DFT results

K2CdSnS4 (I-4); r2SCAN; ε_∞ (r2SCAN) 4.20
defect chalcopyrite HgAl2Te4; r2SCAN; ε_∞ (r2SCAN) 8.28
TlMg2TaO6 (R3); r2SCAN; ε_∞ (r2SCAN) 4.51
RbF2 (I4/mmm); r2SCAN; ε_∞ (r2SCAN) 2.79